Simulation summary

With revPBE, we obtain for TaW2N3 (Amm2, orthorhombic) a N(E) within ~0.2 eV of E_F of 0.446 states/eV per atom.